| formula | symmetry | system | method | formation energy E_f [eV] |
|---|---|---|---|---|
| Pb₂ZrTiO₆ | Pmm2 | neutral antisite Zr on the Pb sublattice (Zr_Pb), 30-atom cell, from the pure elements | MACE-MPA-0+D3(BJ) (machine-learned potential) | -3.3 |